Simulation summary

Task: estimate the DFT-LDA result for S replacing Cl in cesium chloride in Cmmm (biaxial ε_∥ = -3% on (110), 12.5% S).
Answer: lattice constant a 5.453 Å, lattice constant b 5.766 Å, lattice constant c 3.856 Å, mean distance from the doped site to its 14 nearest neighbours 3.635 Å and change in volume per atom 0.450 %